Computed values

TaWCo$_6$ (P$\bar{6}$m2), -1% biaxial strain parallel to (10$\bar{1}$0)
functional: EAM (force field)
volume: 12 Å³ per atom